Calculated properties

Crystal & Space group & System & measured & Functional & Remark & Total magnetic moment per atom [μ_B/atom] \\
\hline
L10 CoNi & P4/mmm & - & Co0.5Ni0.5 (alloy, Fm-3m): saturation moment per atom 1.14 μB & PBEsol & - & 1.1 \\
Fe6 Ga1 Sn1 & P$\bar{6}$m2 & spins alternating (0001) planes & - & PBE & - & 0.1 \\
Ag1 Co2 Cu1 & Cm & - & - & BLYP & - & 0.8 \\
Co & Fm-3m & - & saturation moment per atom 1.7 μB (fcc, approximate value) & SCAN & - & 1.8 \\
Ba3 Ni4 Pb4 & I$\bar{4}$3m & - & - & PBE & - & 0.2 \\
VPt3 & Pm-3m & on the lattice of FePt3 & unstrained VPt3 (Cu3Au type, Pm-3m): saturation moment per atom 0.0253 μB (atomically ordered) & PBEsol & - & 0.3 \\
Co6 Nb1 Ti1 & P$\bar{6}$m2 & - & - & PBEsol & doubtful & 0.6 \\
Co1 Fe1 Ir1 Pd1 & Pmmm & - & - & BLYP & - & 1.2 \\